Computed values

With r2SCAN+rVV10, we obtain for Ba<sub>2</sub>Au<sub>3</sub>InBi<sub>4</sub> (P-4m2) an absorptive part of the interband relative permittivity at 0.5 eV of 29, an absorptive part of the interband relative permittivity at 0.75 eV of 21, an absorptive part of the interband relative permittivity at 1 eV of 23, an absorptive part of the interband relative permittivity at 1.25 eV of 22, an absorptive part of the interband relative permittivity at 1.5 eV of 23 and an absorptive part of the interband relative permittivity at 2 eV of 17.

With DFT (r2SCAN), we obtain for Ni<sub>12</sub>Sn<sub>3</sub>Bi (P4/mmm) an absorptive part of the interband relative permittivity at 3 eV of 8.9 and an absorptive part of the interband relative permittivity at 5 eV of 9.5.

With DFT (r2SCAN), we obtain for Sr<sub>2</sub>AuIn (P2<sub>1</sub>/m) an absorptive part of the interband relative permittivity at 0.5 eV of 56, an absorptive part of the interband relative permittivity at 0.75 eV of 41, an absorptive part of the interband relative permittivity at 1 eV of 35, an absorptive part of the interband relative permittivity at 1.25 eV of 21, an absorptive part of the interband relative permittivity at 1.5 eV of 17 and an absorptive part of the interband relative permittivity at 2 eV of 7.9.

Calculations on ZnZr<sub>8</sub>N<sub>4</sub> (I4/m) with DFT (r2SCAN) yield an absorptive part of the interband relative permittivity at 3 eV of 11 and an absorptive part of the interband relative permittivity at 5 eV of 7.9.